| compound | symmetry | case | functional | minimum Cl-Mo distance [Å] | distance of the chlorine atom from its nominal lattice position [Å] |
|---|---|---|---|---|---|
| Mo (molybdenum) | Im-3m, no. 229 | substitutional Cu-Cl pair (both on Mo sites), 108-site supercell, 2.98 Å apart, on lattice sites 2.73 Å apart, sharing no host neighbours | DFT (r2SCAN) | 2.51 | 0.39 |